DFT results

## MoAl2 (Cmcm)
the learned potential PET-MAD, at its own relaxed structure and not DFT's results
mean atomic volume of the MLFF-optimized structure: 15.03 Å^3/atom
ML-potential energy of formation for structures optimised with the same potential: -0.309 eV per atom
MLIP energy above competing phases (MLIP-relaxed structures): 43 meV per atom